According to HSE06 + Boltzmann transport with a constant mean free path, ZrMoGe [Pnma] (r2SCAN structure, axes b < a < c) (remark: not checked against measurements) has a transverse orbital magnetoresistance Δρ/ρ (averaged over three axes, with field times mean free path at 100 T nm) of 3.2 %, a transverse orbital magnetoresistance Δρ/ρ (averaged over three axes, with field times mean free path at 1000 T nm) of 84 %, a longitudinal orbital magnetoresistance Δρ/ρ (averaged over three axes, with field times mean free path at 100 T nm) of 1.3 % and a longitudinal orbital magnetoresistance Δρ/ρ (averaged over three axes, with field times mean free path at 1000 T nm) of 27 %.

According to HSE06 + Boltzmann transport with a constant mean free path, the yttrium nickel boride YNiB4 [I4/mmm] (r2SCAN-relaxed structure) (remark: not checked against measurements) has a transverse orbital magnetoresistance Δρ/ρ (averaged over three axes, with field times mean free path at 100 T nm) of 2.6 %, a transverse orbital magnetoresistance Δρ/ρ (averaged over three axes, with field times mean free path at 1000 T nm) of 50 %, a longitudinal orbital magnetoresistance Δρ/ρ (averaged over three axes, with field times mean free path at 100 T nm) of 1.1 % and a longitudinal orbital magnetoresistance Δρ/ρ (averaged over three axes, with field times mean free path at 1000 T nm) of 22 %.

According to r2SCAN + Boltzmann transport with a constant mean free path, the lanthanum vanadium nitride La3V2N6 [I4/mmm] (r2SCAN-relaxed structure) (remark: not checked against measurements) has a transverse orbital magnetoresistance Δρ/ρ (averaged over three axes, with field times mean free path at 100 T nm) of 1.3 %, a transverse orbital magnetoresistance Δρ/ρ (averaged over three axes, with field times mean free path at 1000 T nm) of 38 %, a longitudinal orbital magnetoresistance Δρ/ρ (averaged over three axes, with field times mean free path at 100 T nm) of 0.54 % and a longitudinal orbital magnetoresistance Δρ/ρ (averaged over three axes, with field times mean free path at 1000 T nm) of 9.3 %.

According to PBEsol + Boltzmann transport with a constant mean free path, LuCu2Si2 [I4/mmm] (r2SCAN structure) (remark: not checked against measurements) has a transverse orbital magnetoresistance Δρ/ρ (averaged over three axes, with field times mean free path at 100 T nm) of 0.93 %, a transverse orbital magnetoresistance Δρ/ρ (averaged over three axes, with field times mean free path at 1000 T nm) of 24 %, a longitudinal orbital magnetoresistance Δρ/ρ (averaged over three axes, with field times mean free path at 100 T nm) of 0.64 % and a longitudinal orbital magnetoresistance Δρ/ρ (averaged over three axes, with field times mean free path at 1000 T nm) of 15 %.

At the HSE06 + Boltzmann transport with a constant mean free path level, γ-TiH [P42/mmc] (r2SCAN-relaxed structure) (remark: not checked against measurements; the lattice has imaginary phonons at 295 K in one or more functionals) shows a transverse orbital magnetoresistance Δρ/ρ (averaged over three axes, with field times mean free path at 100 T nm) of 1.3 %, a transverse orbital magnetoresistance Δρ/ρ (averaged over three axes, with field times mean free path at 1000 T nm) of 38 %, a longitudinal orbital magnetoresistance Δρ/ρ (averaged over three axes, with field times mean free path at 100 T nm) of 0.25 % and a longitudinal orbital magnetoresistance Δρ/ρ (averaged over three axes, with field times mean free path at 1000 T nm) of 6.1 %.

At the r2SCAN + spin-orbit coupling + Boltzmann transport with a constant mean free path level, cubic Laves phase CaPt2 (r2SCAN-relaxed structure) (remark: not checked against measurements) shows a transverse orbital magnetoresistance Δρ/ρ (averaged over three axes, with field times mean free path at 100 T nm) of 1.2 %, a transverse orbital magnetoresistance Δρ/ρ (averaged over three axes, with field times mean free path at 1000 T nm) of 46 %, a longitudinal orbital magnetoresistance Δρ/ρ (averaged over three axes, with field times mean free path at 100 T nm) of 0.80 % and a longitudinal orbital magnetoresistance Δρ/ρ (averaged over three axes, with field times mean free path at 1000 T nm) of 23 %.

At the HSE06 + Boltzmann transport with a constant mean free path level, zvyagintsevite (Pd3Pb) (r2SCAN-relaxed structure) (remark: not checked against measurements) shows a transverse orbital magnetoresistance Δρ/ρ (averaged over three axes, with field times mean free path at 100 T nm) of 2.6 %, a transverse orbital magnetoresistance Δρ/ρ (averaged over three axes, with field times mean free path at 1000 T nm) of 110 %, a longitudinal orbital magnetoresistance Δρ/ρ (averaged over three axes, with field times mean free path at 100 T nm) of 1.2 % and a longitudinal orbital magnetoresistance Δρ/ρ (averaged over three axes, with field times mean free path at 1000 T nm) of 14 %.

According to HSE06 + Boltzmann transport with a constant mean free path, intermetallic LuZn2 [Imma] (r2SCAN-optimized geometry with lattice parameters a < b < c) (remark: not checked against measurements) has a transverse orbital magnetoresistance Δρ/ρ (averaged over three axes, with field times mean free path at 100 T nm) of 1.0 %, a transverse orbital magnetoresistance Δρ/ρ (averaged over three axes, with field times mean free path at 1000 T nm) of 27 %, a longitudinal orbital magnetoresistance Δρ/ρ (averaged over three axes, with field times mean free path at 100 T nm) of 0.41 % and a longitudinal orbital magnetoresistance Δρ/ρ (averaged over three axes, with field times mean free path at 1000 T nm) of 9.7 %.

At the HSE06 + Boltzmann transport with a constant mean free path level, AgBiO3 [R-3] (r2SCAN structure) (remark: not checked against measurements; its Fermi surface is small, so slight doping could change this greatly; this method found a gap on its coarse mesh, which may be false) shows a transverse orbital magnetoresistance Δρ/ρ (averaged over three axes, with field times mean free path at 100 T nm) of 1.8 %, a transverse orbital magnetoresistance Δρ/ρ (averaged over three axes, with field times mean free path at 1000 T nm) of 110 %, a longitudinal orbital magnetoresistance Δρ/ρ (averaged over three axes, with field times mean free path at 100 T nm) of 0.21 % and a longitudinal orbital magnetoresistance Δρ/ρ (averaged over three axes, with field times mean free path at 1000 T nm) of 5.5 %.

According to r2SCAN + Boltzmann transport with a constant mean free path, SrPt2Cd4 [P42/mnm] (r2SCAN structure) (remark: not checked against measurements) has a transverse orbital magnetoresistance Δρ/ρ (averaged over three axes, with field times mean free path at 100 T nm) of 4.2 %, a transverse orbital magnetoresistance Δρ/ρ (averaged over three axes, with field times mean free path at 1000 T nm) of 74 %, a longitudinal orbital magnetoresistance Δρ/ρ (averaged over three axes, with field times mean free path at 100 T nm) of 1.5 % and a longitudinal orbital magnetoresistance Δρ/ρ (averaged over three axes, with field times mean free path at 1000 T nm) of 23 %.

According to r2SCAN + spin-orbit coupling + Boltzmann transport with a constant mean free path, intermetallic LiRhIn2 [Fm-3m] (r2SCAN-relaxed structure) (remark: not checked against measurements) has a transverse orbital magnetoresistance Δρ/ρ (averaged over three axes, with field times mean free path at 100 T nm) of 0.40 %, a transverse orbital magnetoresistance Δρ/ρ (averaged over three axes, with field times mean free path at 1000 T nm) of 15 %, a longitudinal orbital magnetoresistance Δρ/ρ (averaged over three axes, with field times mean free path at 100 T nm) of 0.21 % and a longitudinal orbital magnetoresistance Δρ/ρ (averaged over three axes, with field times mean free path at 1000 T nm) of 9.8 %.

At the PBEsol + Boltzmann transport with a constant mean free path level, L12 YTl3 (r2SCAN-relaxed structure) (remark: not checked against measurements) shows a transverse orbital magnetoresistance Δρ/ρ (averaged over three axes, with field times mean free path at 100 T nm) of 3.4 %, a transverse orbital magnetoresistance Δρ/ρ (averaged over three axes, with field times mean free path at 1000 T nm) of 56 %, a longitudinal orbital magnetoresistance Δρ/ρ (averaged over three axes, with field times mean free path at 100 T nm) of 1.8 % and a longitudinal orbital magnetoresistance Δρ/ρ (averaged over three axes, with field times mean free path at 1000 T nm) of 29 %.

According to r2SCAN + spin-orbit coupling + Boltzmann transport with a constant mean free path, the lead niobium sulfide PbNbS2 [P63/mmc] (r2SCAN-relaxed structure) (remark: not checked against measurements) has a transverse orbital magnetoresistance Δρ/ρ (averaged over three axes, with field times mean free path at 100 T nm) of 3.2 %, a transverse orbital magnetoresistance Δρ/ρ (averaged over three axes, with field times mean free path at 1000 T nm) of 51 %, a longitudinal orbital magnetoresistance Δρ/ρ (averaged over three axes, with field times mean free path at 100 T nm) of 0.25 % and a longitudinal orbital magnetoresistance Δρ/ρ (averaged over three axes, with field times mean free path at 1000 T nm) of 1.9 %.

According to HSE06 + Boltzmann transport with a constant mean free path, La2IrIn8 [P4/mmm] (r2SCAN structure) (remark: not checked against measurements) has a transverse orbital magnetoresistance Δρ/ρ (averaged over three axes, with field times mean free path at 100 T nm) of 3.2 %, a transverse orbital magnetoresistance Δρ/ρ (averaged over three axes, with field times mean free path at 1000 T nm) of 66 %, a longitudinal orbital magnetoresistance Δρ/ρ (averaged over three axes, with field times mean free path at 100 T nm) of 1.6 % and a longitudinal orbital magnetoresistance Δρ/ρ (averaged over three axes, with field times mean free path at 1000 T nm) of 22 %.

According to LAK + Boltzmann transport with a constant mean free path, Zr2TlC MAX phase (r2SCAN-relaxed structure) (remark: not checked against measurements) has a transverse orbital magnetoresistance Δρ/ρ (averaged over three axes, with field times mean free path at 100 T nm) of 2.2 %, a transverse orbital magnetoresistance Δρ/ρ (averaged over three axes, with field times mean free path at 1000 T nm) of 43 %, a longitudinal orbital magnetoresistance Δρ/ρ (averaged over three axes, with field times mean free path at 100 T nm) of 0.47 % and a longitudinal orbital magnetoresistance Δρ/ρ (averaged over three axes, with field times mean free path at 1000 T nm) of 7.1 %.

At the HSE06 + Boltzmann transport with a constant mean free path level, the scandium thallium carbide Sc3TlC [Pm-3m] (r2SCAN-relaxed structure) (remark: not checked against measurements; its Fermi surface is small, so slight doping could change this greatly) shows a transverse orbital magnetoresistance Δρ/ρ (averaged over three axes, with field times mean free path at 100 T nm) of 6.8 %, a transverse orbital magnetoresistance Δρ/ρ (averaged over three axes, with field times mean free path at 1000 T nm) of 260 %, a longitudinal orbital magnetoresistance Δρ/ρ (averaged over three axes, with field times mean free path at 100 T nm) of 1.6 % and a longitudinal orbital magnetoresistance Δρ/ρ (averaged over three axes, with field times mean free path at 1000 T nm) of 12 %.

At the PBEsol + Boltzmann transport with a constant mean free path level, Mg3Ir [P63cm] (r2SCAN structure) (remark: not checked against measurements) shows a transverse orbital magnetoresistance Δρ/ρ (averaged over three axes, with field times mean free path at 100 T nm) of 8.4 %, a transverse orbital magnetoresistance Δρ/ρ (averaged over three axes, with field times mean free path at 1000 T nm) of 110 %, a longitudinal orbital magnetoresistance Δρ/ρ (averaged over three axes, with field times mean free path at 100 T nm) of 3.3 % and a longitudinal orbital magnetoresistance Δρ/ρ (averaged over three axes, with field times mean free path at 1000 T nm) of 33 %.

At the LAK + Boltzmann transport with a constant mean free path level, PtSn4-type IrSn4 (at the r2SCAN equilibrium geometry, lattice constants ordered c < a < b) (remark: not checked against measurements) shows a transverse orbital magnetoresistance Δρ/ρ (averaged over three axes, with field times mean free path at 100 T nm) of 2.7 %, a transverse orbital magnetoresistance Δρ/ρ (averaged over three axes, with field times mean free path at 1000 T nm) of 53 %, a longitudinal orbital magnetoresistance Δρ/ρ (averaged over three axes, with field times mean free path at 100 T nm) of 1.4 % and a longitudinal orbital magnetoresistance Δρ/ρ (averaged over three axes, with field times mean free path at 1000 T nm) of 18 %.

At the r2SCAN + spin-orbit coupling + Boltzmann transport with a constant mean free path level, the lutetium telluride Lu7Te [Cmcm] (r2SCAN-optimized geometry with lattice parameters a < b < c) (remark: not checked against measurements; a lower, magnetic state may exist) shows a transverse orbital magnetoresistance Δρ/ρ (averaged over three axes, with field times mean free path at 100 T nm) of 3.2 %, a transverse orbital magnetoresistance Δρ/ρ (averaged over three axes, with field times mean free path at 1000 T nm) of 120 %, a longitudinal orbital magnetoresistance Δρ/ρ (averaged over three axes, with field times mean free path at 100 T nm) of 0.41 % and a longitudinal orbital magnetoresistance Δρ/ρ (averaged over three axes, with field times mean free path at 1000 T nm) of 6.5 %.

At the HSE06 + Boltzmann transport with a constant mean free path level, Mo3NiB3 [Cmcm] (r2SCAN structure, axes a < b < c) (remark: not checked against measurements) shows a transverse orbital magnetoresistance Δρ/ρ (averaged over three axes, with field times mean free path at 100 T nm) of 1.8 %, a transverse orbital magnetoresistance Δρ/ρ (averaged over three axes, with field times mean free path at 1000 T nm) of 40 %, a longitudinal orbital magnetoresistance Δρ/ρ (averaged over three axes, with field times mean free path at 100 T nm) of 0.76 % and a longitudinal orbital magnetoresistance Δρ/ρ (averaged over three axes, with field times mean free path at 1000 T nm) of 15 %.

At the LAK + Boltzmann transport with a constant mean free path level, intermetallic BaIn2 [Imma] (r2SCAN-optimized geometry with lattice parameters a < b < c) (remark: not checked against measurements) shows a transverse orbital magnetoresistance Δρ/ρ (averaged over three axes, with field times mean free path at 100 T nm) of 4.5 %, a transverse orbital magnetoresistance Δρ/ρ (averaged over three axes, with field times mean free path at 1000 T nm) of 160 %, a longitudinal orbital magnetoresistance Δρ/ρ (averaged over three axes, with field times mean free path at 100 T nm) of 1.9 % and a longitudinal orbital magnetoresistance Δρ/ρ (averaged over three axes, with field times mean free path at 1000 T nm) of 28 %.

According to r2SCAN + spin-orbit coupling + Boltzmann transport with a constant mean free path, the lutetium silicide Lu5Si3 [P63/mcm] (r2SCAN-relaxed structure) (remark: not checked against measurements) has a transverse orbital magnetoresistance Δρ/ρ (averaged over three axes, with field times mean free path at 100 T nm) of 2.1 %, a transverse orbital magnetoresistance Δρ/ρ (averaged over three axes, with field times mean free path at 1000 T nm) of 45 %, a longitudinal orbital magnetoresistance Δρ/ρ (averaged over three axes, with field times mean free path at 100 T nm) of 0.73 % and a longitudinal orbital magnetoresistance Δρ/ρ (averaged over three axes, with field times mean free path at 1000 T nm) of 12 %.

According to r2SCAN + spin-orbit coupling + Boltzmann transport with a constant mean free path, L12 NbRu3 (r2SCAN-relaxed structure) (remark: not checked against measurements) has a transverse orbital magnetoresistance Δρ/ρ (averaged over three axes, with field times mean free path at 100 T nm) of 0.72 %, a transverse orbital magnetoresistance Δρ/ρ (averaged over three axes, with field times mean free path at 1000 T nm) of 20 %, a longitudinal orbital magnetoresistance Δρ/ρ (averaged over three axes, with field times mean free path at 100 T nm) of 0.32 % and a longitudinal orbital magnetoresistance Δρ/ρ (averaged over three axes, with field times mean free path at 1000 T nm) of 5.9 %.

At the PBEsol + Boltzmann transport with a constant mean free path level, L21 Pd2HfAl (r2SCAN-relaxed structure) (remark: not checked against measurements; the lattice has imaginary phonons at 295 K in one or more functionals) shows a transverse orbital magnetoresistance Δρ/ρ (averaged over three axes, with field times mean free path at 100 T nm) of 1.3 %, a transverse orbital magnetoresistance Δρ/ρ (averaged over three axes, with field times mean free path at 1000 T nm) of 42 %, a longitudinal orbital magnetoresistance Δρ/ρ (averaged over three axes, with field times mean free path at 100 T nm) of 0.77 % and a longitudinal orbital magnetoresistance Δρ/ρ (averaged over three axes, with field times mean free path at 1000 T nm) of 12 %.